Y2ScZr3N6 (yttrium scandium zirconium nitride) (space group C2/m), (010) face, t_film = 9.8 Å by GGA-PBEsol -> theoretical band-gap energy 0.00 eV